Computed values

Q: What does r2SCAN+D3(BJ) give for Mo1 O4 S4 W3 (Pm) (-3% axial strain in the [100] direction) (remark: without LO-TO splitting)?
A: The ω_max(Γ) is 662 cm-1.